DFT results

Ni₃Rb₄F₁₀ (I4/mmm, tetragonal) / HSE / phonon MFP at 50% of cumulative κL at 300 K from the HSE06 Boltzmann transport equation 17.9 nm / HSE06-BTE ratio of four-phonon to total scattering for heat-conducting modes at T = 300 K 10.1 %
NiWO4 (P2/c), temperature: 300, mass of: W, mass: 58.7 / Boltzmann equation in r2SCAN+U, with W's mass set to 58.7 / mean phonon Γ/ω at 300 K (r2SCAN+U BTE, atomic mass of one species altered) 1.47 % / relative coherence contribution to the lattice thermal conductivity at 300 K (BTE, r2SCAN+U, mass of one element modified) 3.27 % / four-phonon scattering fraction for heat-carrying phonons at 300 K (BTE, r2SCAN+U, one element's mass changed) 4.0 % / mean free path above which phonons carry half of the heat at 300 K (Boltzmann transport equation, r²SCAN+U, altered mass for one element) 27.2 nm
Zr2Ag3 (P4/nmm) / r²SCAN / net spin moment 0.0 μ_B/atom
Y2Zr2N3 (R-3m) / GGA-PBEsol / ρ 6.36 g/cm^3 / decomposition energy (negative if stable) 58 meV per atom / N(EF) 0.59 per eV per atom